First-principles data

TiVSe3 in R-3 by DFT-r2SCAN -> elastic modulus c15 -4.8 GPa
orthorhombic PdZr4N2 in Cmcm by DFT-r2SCAN -> elastic modulus c11 324 GPa, elastic modulus c12 137 GPa, elastic modulus c13 111 GPa, elastic modulus c22 303 GPa, elastic modulus c23 120 GPa, elastic modulus c33 309 GPa